AgScTe2 (P-3m1, No. 164) was studied in r2SCAN + spin-orbit coupling (remark: The undoped crystal's own electrons and holes change the coefficient by 10 μV/K or more up to 10¹⁸ per cm³ at 300 K, up to 10¹⁹ at 600 K and up to 10²⁰ at 900 K, and the second set's often at heavier doping and lower temperature too. Those values hang on the gap, and on giving electrons and holes the same relaxation time. r2SCAN usually makes a gap too narrow. HSE06 gives these bands a gap of 0.52 eV), where its Seebeck coefficient at zero doping and 300 K with 1/τ(E) ∝ DOS(E) equals 272 μV/K, its Seebeck coefficient at zero doping and 600 K with 1/τ(E) ∝ DOS(E) equals 158 μV/K and its Seebeck coefficient at zero doping and 900 K with 1/τ(E) ∝ DOS(E) equals 117 μV/K.
Within r2SCAN + spin-orbit coupling, AgTiO(AsO4) (C2/c) (remark: The holes are so heavy that they may hop rather than move in bands, which the calculation assumes) is found to have a Seebeck coefficient at zero doping and 900 K with 1/τ(E) ∝ DOS(E) of -938 μV/K.
Within HSE06 + spin-orbit coupling, Nb2Ru3Ge2 (R3m) is found to have a Seebeck coefficient at zero doping and 600 K with 1/τ(E) ∝ DOS(E) of -493 μV/K and a Seebeck coefficient at zero doping and 900 K with 1/τ(E) ∝ DOS(E) of -350 μV/K.
Within HSE06 + spin-orbit coupling, CaGa2P2 (P63/mmc, No. 194) is found to have a Seebeck coefficient at zero doping and 600 K with 1/τ(E) ∝ DOS(E) of 602 μV/K and a Seebeck coefficient at zero doping and 900 K with 1/τ(E) ∝ DOS(E) of 403 μV/K.